At the PBEsol level, a neutral vacancy on the Al sublattice (site 2 of 3) in Al4Ga2AsSb5 (Pmm2) (24-atom cell, from the pure elements) (remark: doubtful) shows a defect formation energy of 2.10 eV.
According to r2SCAN+rVV10, a neutral vacancy on the Cd sublattice (site 3 of 5) in ZnCd5STe5 (Pmm2) (24-atom cell, from the pure elements) has a defect formation energy of 2.76 eV.
At the optB88-vdW level, a neutral vacancy on the Se sublattice (site 1 of 2) in In8Te3Se2S3 (Cm) (48-atom cell, from the pure elements) (remark: doubtful: it includes the strain energy of another functional's geometry) shows a defect formation energy of 0.88 eV.
According to PBEsol, a neutral Fe interstitial in ZrFe3Ge2 (P63/mmc) (36-atom cell, from the pure elements) has a defect formation energy of 0.87 eV.
According to HSE06, a neutral P vacancy (site 2 of 2) in In2PAs (Cc) (32-atom cell, from the pure elements) (remark: doubtful: it includes the strain energy of another functional's geometry) has a defect formation energy of 2.92 eV.
According to r2SCAN+SOC, neutral antisite Ag on the Al sublattice (next to 3 Ag and 9 Al) in Al5Ag3 (P2/m) (32-atom cell, Ag-rich) (remark: doubtful: it includes the strain energy of another functional's geometry) has a defect formation energy of 0.12 eV.
According to WC, a neutral Pt vacancy in PtS2 (Fd-3m) (24-atom cell, S-rich) (remark: doubtful: it includes the strain energy of another functional's geometry) has a defect formation energy of 2.74 eV.
According to HSE06, a neutral vacancy on the As sublattice (8-fold site) in Zn4CsAs3 (P4/mmm) (32-atom cell, from the pure elements) (remark: doubtful: it includes the strain energy of another functional's geometry) has a defect formation energy of 2.05 eV.
According to rVV10, a neutral O interstitial in PtSnZr2Se8 (P3m1) (36-atom cell, from the pure elements) has a defect formation energy of -1.92 eV.
According to PBEsol, a neutral H interstitial in Ni4MnCa2As3 (P-4m2) (30-atom cell, from the pure elements) (remark: not the ground state) has a defect formation energy of -0.42 eV.
According to PBEsol, a neutral vacancy on the Ti sublattice (13-fold site) in Ti4HfN (P-1) (36-atom cell, from the pure elements) has a defect formation energy of 3.11 eV.
According to SOGGA, a neutral vacancy on the Mo sublattice (site 1 of 2) in Mo2WNbC2 (P2_1) (24-atom cell, from the pure elements) (remark: doubtful: it includes the strain energy of another functional's geometry) has a defect formation energy of 3.77 eV.
At the r2SCAN+SOC level, a neutral vacancy on the Cu sublattice in CuScSrTe3 (Cmcm) (36-atom cell, from the pure elements) (remark: doubtful: it includes the strain energy of another functional's geometry) shows a defect formation energy of 0.22 eV.
According to SCAN+rVV10, a neutral vacancy on the Br sublattice in PdFr2Br6 (Fm-3m) (36-atom cell, from the pure elements) (remark: doubtful: it includes the strain energy of another functional's geometry) has a defect formation energy of 1.16 eV.
At the PBEsol level, a neutral Cu interstitial in Sn3VS6Se2 (Cm) (24-atom cell, from the pure elements) shows a defect formation energy of -0.96 eV.
At the r2SCAN level, a neutral vacancy on the Ni sublattice in Al9Cu2Ni2Pt2 (P-3m1) (45-atom cell, from the pure elements) shows a defect formation energy of 2.34 eV.
According to r2SCAN, neutral interstitial Y in YCaSeS (R3m) (28-atom cell, from the pure elements) has a defect formation energy of 5.53 eV.
According to r2SCAN, a neutral F vacancy (6-fold site) in Fr2ZnF5 (P4/mmm) (32-atom cell, from the pure elements) has a defect formation energy of 0.59 eV.
At the HSE06 level, a neutral vacancy on the Zn sublattice in ZnTi3N2 (P6_3/mmc) (48-atom cell, from the pure elements) (remark: doubtful: it includes the strain energy of another functional's geometry) shows a defect formation energy of 2.78 eV.
At the r2SCAN level, a neutral vacancy on the Te sublattice (site 1 of 2) in Pb8S3SeTe4 (R-3m) (32-atom cell, from the pure elements) shows a defect formation energy of 2.30 eV.
At the HSE06 level, a neutral vacancy on the Zn sublattice (site 1 of 3) in ordered Mg0.25Zn0.75O (P2_1/m) (32-atom cell, from the pure elements) (remark: doubtful: it includes the strain energy of another functional's geometry) shows a defect formation energy of 6.12 eV.
At the r2SCAN level, a neutral vacancy on the Ni sublattice (4-fold site) in Ni5CuTe8 (I-4m2) (28-atom cell, from the pure elements) shows a defect formation energy of 0.24 eV.
According to HSE06, a neutral O interstitial in Al16Ir7Ti6 (Fm-3m) (29-atom cell, from the pure elements) (remark: doubtful: it includes the strain energy of another functional's geometry) has a defect formation energy of -4.47 eV.
According to rSCAN, a neutral vacancy on the N sublattice in cubic zirconium(IV) nitride (28-atom cell, Zr-rich) (remark: doubtful: it includes the strain energy of another functional's geometry) has a defect formation energy of 0.12 eV.
According to LDA, a neutral vacancy on the O sublattice (site 2 of 6) in Zn2MgO3 (Pm) (24-atom cell, from the pure elements) (remark: doubtful: it includes the strain energy of another functional's geometry) has a defect formation energy of 4.70 eV.
According to TM, a neutral vacancy on the La sublattice in RuLaNAs (P4/nmm) (32-atom cell, from the pure elements) (remark: doubtful: it includes the strain energy of another functional's geometry) has a defect formation energy of 4.99 eV.
At the r2SCAN level, a neutral Ti interstitial in ScTi3 (P63/mmc) (24-atom cell, Ti-rich) shows a defect formation energy of 2.30 eV.
According to PBEsol, a neutral Au-on-Cr antisite in CrPdAu2 (P4/mmm) (32-atom cell, from the pure elements) has a defect formation energy of -0.33 eV.
According to PBEsol, a neutral vacancy on the La sublattice (site 2 of 5) in Al3AgLa12 (P4/mmm) (32-atom cell, from the pure elements) (remark: doubtful: the cell's symmetry or starting geometry may have kept it from a lower structure) has a defect formation energy of 1.38 eV.
At the AM05 level, a neutral vacancy on the Se sublattice (site 2 of 2) in Mn4LaSe8 (R-3m) (26-atom cell, from the pure elements) (remark: doubtful: it includes the strain energy of another functional's geometry) shows a defect formation energy of 0.89 eV.
According to r2SCAN+rVV10, a neutral vacancy on the S sublattice (site 2 of 6) in PtSnNbS6 (P3m1) (36-atom cell, from the pure elements) has a defect formation energy of 1.99 eV.
At the HSE06 level, a neutral vacancy on the W sublattice in Ga4W (Im-3m) (40-atom cell, W-rich) (remark: doubtful: it includes the strain energy of another functional's geometry) shows a defect formation energy of 4.84 eV.